Calculated properties

Within HSE06 hybrid DFT, FeB2 (Pnma, #62) ((010)-plane biaxial strain: +1%) is found to have a computed smallest valence-to-conduction band gap at the same k-point of 1.430 eV.